First-principles data

Within DFT-PBE, TiWO4 (Cmmm) (+2.4% biaxial strain in the (001) plane) (remark: doubtful) is found to have an elastic strain energy of 15.78 meV/atom.